F as an interstitial at the interface of Al(001) on Ge(001), 1.55×10¹⁴ per cm² | DFT-r2SCAN (remark: another sort of site lies lower; a lone dopant may differ; an idealized interface; this method failed its lab check) | electron barrier height 0.18 eV | φ_B,p 0.17 eV
P6/mmm MgB2(0001) on R-3c Al2O3(0001) | r2SCAN+rVV10 with HSE06 band edges (remark: this method failed a lab check: a barrier's change between two metals on one substrate) | electron barrier height 5.03 eV | hole barrier height 3.17 eV
Ti₂Cu₃/β-Ga₂O₃(001) Schottky contact | r2SCAN with HSE06 band edges (remark: this method failed its lab check) | electron barrier height 0.15 eV | hole barrier height 4.04 eV
monolayer TiS3 on Ti(10-11) | r2SCAN+rVV10 with HSE06 band edges (remark: the sheet didn't stay whole; this method failed a lab check: a barrier's change between two contacts, against spectra) | electron barrier height 0.022 eV | hole barrier height 1.094 eV
Ag(111)–BeAl₂O₄(101) interface | r2SCAN+rVV10 with HSE06 band edges | electron barrier height 4.92 eV
LaBi(100) on top of MgWO₄(010) | r2SCAN+rVV10 with HSE06 band edges (remark: this method failed a lab check: a barrier's change between two metals on one substrate) | electron barrier height 0.29 eV | hole barrier height 4.53 eV
ML WSSe (Se side down) in contact with Bi(011̄2) | r2SCAN+rVV10 with HSE06 band edges (remark: this method failed a lab check: a barrier's change between two contacts, against spectra) | electron barrier height 0.92 eV | hole barrier height 1.01 eV
a-Hf₀.₉B₀.₁O₁.₄₂N₀.₃₅/Si | r2SCAN with hybrid band edges (remark: a learned potential made the glass; this method failed its lab check) | conduction band offset (Hf₀.₉B₀.₁O₁.₄₂N₀.₃₅ relative to Si) 1.328 eV | valence band offset (hole barrier) 2.351 eV
Pt(001)–MgO(001) interface | r2SCAN+rVV10 with HSE06 band edges | electron barrier height 4.20 eV
K(110)–CeO₂(111) interface | r2SCAN+rVV10 with HSE06 band edges | electron barrier height 0.78 eV
La₃Sn₇/InAlP₂(001) Schottky contact | r2SCAN with HSE06 band edges (remark: this method failed its lab check) | electron barrier height 0.44 eV | hole barrier height 1.79 eV
a-Si₀.₇Hf₀.₃O₂/Si | r2SCAN with hybrid band edges (remark: a learned potential made the glass; this method failed its lab check) | conduction band offset (Si₀.₇Hf₀.₃O₂ relative to Si) 2.41 eV | valence band offset (hole barrier) 4.919 eV
ML GeS in contact with ZrSiTe | r2SCAN+rVV10 with HSE06 band edges (remark: this method failed a lab check: a barrier's change between two contacts, against spectra) | electron barrier height 1.72 eV | hole barrier height 0.679 eV
La₂BiO₂(101) on top of InF₃(011̄2) | r2SCAN+rVV10 with HSE06 band edges (remark: this method failed a lab check: a barrier's change between two metals on one substrate) | electron barrier height -0.07 eV | hole barrier height 6.51 eV
Zn(0001) on top of ScNiBi(110) | r2SCAN+rVV10 with HSE06 band edges (remark: this method failed a lab check: a barrier's change between two metals on one substrate) | electron barrier height 0.24 eV | hole barrier height -0.03 eV
O as an interstitial at the interface of NiSi2(111) on Si(111), type B, 1.95×10¹⁴ per cm² | DFT-r2SCAN (remark: an idealized interface; this method failed its lab check) | electron barrier height 0.67 eV | φ_B,p 0.11 eV
ML MoTe₂ in contact with W(111) | r2SCAN+rVV10 with HSE06 band edges (remark: this method failed a lab check: a barrier's change between two contacts, against spectra) | electron barrier height 0.605 eV | hole barrier height 0.771 eV
VB/SiGe(110) Schottky contact | r2SCAN with HSE06 band edges (remark: this method failed its lab check) | electron barrier height 0.73 eV | hole barrier height 0.30 eV
Nb/ZnTe(110) Schottky contact | r2SCAN with HSE06 band edges (remark: this method failed a lab check: a barrier's change between two contacts on one III–V crystal; this method failed a lab check: a barrier's change between two nitrides or other such compounds on Si or Ge) | electron barrier height 0.93 eV | hole barrier height 1.03 eV
TaSi₂(101̄1) on top of ZnGa₂S₄(100) | r2SCAN+rVV10 with HSE06 band edges (remark: this method failed a lab check: a barrier's change between two metals on one substrate) | electron barrier height 1.55 eV | hole barrier height 2.02 eV
I41/amd YSi2(001) on Fdd2 Sr3As4(110) | r2SCAN+rVV10 with HSE06 band edges (remark: this method failed a lab check: a barrier's change between two metals on one substrate) | electron barrier height 0.41 eV | hole barrier height 0.72 eV
TaGe₂/Cd₂SeTe(110) Schottky contact | r2SCAN with HSE06 band edges (remark: this method failed a lab check: a barrier's change between two contacts on one III–V crystal; this method failed a lab check: a barrier's change between two nitrides or other such compounds on Si or Ge) | electron barrier height 0.06 eV | hole barrier height 1.04 eV
Ta₂Ni(211) on top of CdTe(110) | r2SCAN+rVV10 with HSE06 band edges (remark: this method failed a lab check: a barrier's change between two metals on one substrate) | electron barrier height 0.21 eV | hole barrier height 1.08 eV
LaZn4 on 4H-SiC(0001) | r2SCAN with HSE06 band edges (remark: this method failed its lab check) | electron barrier height 1.19 eV | hole barrier height 1.94 eV
LaIr₅/Si(111) Schottky contact | r2SCAN with HSE06 band edges (remark: this method failed its lab check) | electron barrier height 0.55 eV | hole barrier height 0.57 eV
Ta₃B₄/3C-SiC(110) Schottky contact | r2SCAN with HSE06 band edges (remark: this method failed its lab check) | electron barrier height 0.47 eV | hole barrier height 1.75 eV
V₃Si/AlSb(110) Schottky contact | r2SCAN with HSE06 band edges (remark: this method failed a lab check: a barrier's change between two contacts on one III–V crystal; this method failed a lab check: a barrier's change between two nitrides or other such compounds on Si or Ge) | electron barrier height 0.86 eV | hole barrier height 0.71 eV
Th(100) on top of Bi₂Al₄O₉(001) | r2SCAN+rVV10 with HSE06 band edges (remark: this method failed a lab check: a barrier's change between two metals on one substrate) | electron barrier height 0.99 eV | hole barrier height 2.87 eV
a-Al₂Si₂O₇/GaN | r2SCAN with hybrid band edges (remark: a learned potential made the glass; this method failed a lab check: barrier for electrons) | conduction band offset (Al₂Si₂O₇ relative to GaN) 3.718 eV
PaN(100) on top of tetragonal HfO₂(001) | r2SCAN+rVV10 with HSE06 band edges (remark: this method failed a lab check: a barrier's change between two metals on one substrate) | electron barrier height 0.52 eV | hole barrier height 5.78 eV
P4/mmm PdHg(101) on P21/c As2Se3(010) | r2SCAN+rVV10 with HSE06 band edges (remark: this method failed a lab check: a barrier's change between two metals on one substrate) | electron barrier height 1.00 eV | hole barrier height 0.96 eV
NbB₂/ZnO(101̄0) Schottky contact | r2SCAN with HSE06 band edges (remark: this method failed its lab check) | electron barrier height 0.02 eV | hole barrier height 2.48 eV